W₄S₅Se₃ (Pm, #6), substitutional vanadium impurity at the W site (site 3 of 4), 25% V-doped by AM05 => calculated largest eigenvalue gap in the neighborhood of the Fermi level 0.637 eV, calculated E_LUMO − E_HOMO 0.000 eV
SnPbSTe (Pmmn, #59), (100) surface, film 4.4 angstroms in thickness by r²SCAN => EA 3.46 eV
GaInBP₃ (P3m1, #156) by PBE+D3 => calculated bandgap 0.22 eV
Ga2InP3 (P3m1), Ti substituting for Ga (site 1 of 2), 1 in 8 by B3LYP (remark: doubtful) => calculated largest eigenvalue gap in the neighborhood of the Fermi level 0.699 eV, total spin magnetic moment of the cell 1 μB, max. atomic spin moment m_s 0.744 μB
L10 MnGa (P4/mmm), (110) surface, 9.6 Å film by AM05 => magnetization M 1.43 μB per atom
HfB₂ (P-3m1, #164), substitutional Y impurity at the Hf site (Y_Hf), substituted fraction x = 1/18 by PBE => ΔE_sub 1.22 eV
PtCoOSe (R3m) by PBE => a 3.139 Å, c 20.00 Å, crystal density 10.19 g cm⁻³, mean nearest-neighbor separation 2.075 Å, closest atom–atom distance 1.998 Å
Ca₂Si₃C (R32, #155), substitutional Cl impurity at the C site (Cl_C), substituted fraction x = 1/4 by r2SCAN+D3(BJ) (remark: doubtful: it includes the strain energy of another functional's geometry) => ΔE_sub -1.69 eV
CsCl-type AgLi (Pm-3m, #221), (110) surface, film 13.4 angstroms in thickness by PET-MAD-S 1.6 (machine-learned potential) => surface energy per unit area 0.65 J m-2
SnSiGeO₆ (P1, #1) by PBEsol => mean atomic volume 14.4 A^3/atom
In₂AsSb (P-4m2, #115), substitutional Sn impurity at the As site (Sn_As), substituted fraction x = 1/8 by PBE+D3(BJ) (remark: doubtful: it includes the strain energy of another functional's geometry) => ΔE_sub 0.80 eV
L11 AgPt (R-3m, #166), (11-20) surface, film 9.7 angstroms in thickness by PBEsol => mean nearest-neighbor separation 2.707 Å, separation of the film's two opposite outermost atomic planes 8.483 Å, closest atom–atom distance 2.624 Å